Computed values

r²SCAN predicts that N on O's site in wurtzite BeO (space group P63mc) (neutral, 1 unpaired electron) has a distance from N to Be (the 3 nearest Be) of 1.64 Å, a stretching force constant between N and Be (the 3 nearest Be) of 8.9 eV/Å², a distance from N to Be (the 4th nearest Be) of 1.92 Å and a stretching force constant between N and Be (the 4th nearest Be) of 0.4 eV/Å².